{"compound": "RbMnSb", "space_group": "No. 129", "system": "neutral hydrogen at an interstitial site, under -1.5% of biaxial strain in the (001) plane (on the ordered crystal's own axes), 24-atom cell", "method": "PBEsol", "total spin magnetic moment of the cell [Bohr magnetons]": 1}
{"compound": "TaSiC2", "space_group": "No. 156", "system": "aluminum substitutional on silicon (site 3 of 3), 16.7% Al", "method": "PBEsol", "a-axis lattice constant [Å]": 3.223, "c-axis lattice parameter [Å]": 16.42, "average distance from the impurity site to the 4 nearest atoms [Å]": 1.997, "ΔV_atom/V_atom [%]": 1.494}
{"compound": "Si2CGe (11-20)", "space_group": "No. 160", "system": "7.1 Å film", "method": "PBEsol+D3(BJ)", "remark": "doubtful: it includes the strain energy of another functional's geometry", "surface energy [J/m²]": 1.47}
{"compound": "YNi2Ge2", "space_group": "I4/mmm", "system": "(100) surface, 6.1 Å film", "method": "MACE-MPA-0 (machine-learned potential)", "surface energy [J/m²]": 1.40}
{"compound": "Hg3Zn2CdS3Se3", "space_group": "No. 157", "system": "neutral antisite sulfur on the selenium sublattice, 36-atom cell", "method": "PBE+D3(BJ)", "theoretical energy gap between occupied and unoccupied states [eV]": 0.140}
{"compound": "CdZnS2", "space_group": "Cmc21", "system": "Sb substituting for Cd, under -2% of biaxial strain in the (10-10) plane (on the ordered crystal's own axes), 12.5% Sb", "method": "PBEsol", "a-axis lattice constant [Å]": 3.859, "lattice parameter b [Å]": 6.952, "c-axis lattice parameter [Å]": 12.80, "average distance from the impurity site to the 4 nearest atoms [Å]": 2.654, "ΔV_atom/V_atom [%]": -0.294}
{"compound": "Ba3PbS4O12", "space_group": "No. 6", "method": "PBEsol", "ΔE_mix vs. Pnma PbSO3 and Pnma BaSO3 [meV per atom]": 2.697}
{"compound": "SnPbGe2Se4", "space_group": "No. 123", "method": "r²SCAN", "ΔH_f [eV/atom]": -0.28}
{"compound": "ordered MgGe0.5Si0.5O3", "space_group": "No. 146", "system": "neutral germanium vacancy defect, 40-atom cell", "method": "PBEsol", "total spin magnetic moment of the cell [Bohr magnetons]": 4.001, "largest local spin magnetic moment μ_spin [Bohr magnetons]": 0.466}
{"compound": "In2Ga3N5", "space_group": "R3m", "system": "neutral N vacancy (site 5 of 5), 30-atom cell, from the pure elements", "method": "PBE", "remark": "doubtful: it includes the strain energy of another functional's geometry", "defect formation energy [eV]": 2.91}
{"compound": "Mg3SbBi", "space_group": "No. 156", "system": "lithium substitutional on magnesium (next to 3 Bi and 3 Sb), under -0.8% of biaxial strain in the (0001) plane, 1 in 18", "method": "r2SCAN+D3(BJ)", "ΔE_sub [eV]": -0.06}
{"compound": "Y2Sc3N5", "space_group": "No. 71", "method": "PET-OMat-S (machine-learned potential)", "cell volume per atom [Å³ per atom]": 12.9}
{"compound": "HfSSe", "space_group": "P-3m1", "system": "sheet, 1 layer", "method": "PBE+D3(BJ)", "ionization potential [eV]": 5.71}
{"compound": "Ag3Bi", "space_group": "No. 221", "system": "lead substitutional on bismuth, 1 in 8", "method": "PET-OMAD-S (machine-learned potential)", "ΔE_sub [eV]": 0.12}
{"compound": "ordered MgS0.25Te0.75", "space_group": "No. 156", "system": "chlorine substitutional on tellurium (site 2 of 3), 1 in 12", "method": "PBE", "theoretical width of the largest electronic gap close to E_F [eV]": 1.757, "theoretical energy gap between occupied and unoccupied states [eV]": 0.000}
{"compound": "TlBiS2", "space_group": "R-3m", "system": "neutral Bi-on-Tl antisite, 28-atom cell", "method": "PBE", "average outward displacement of the defect's nearest neighbors [Å]": -0.233, "maximum atomic displacement in the host lattice [Å]": 0.246}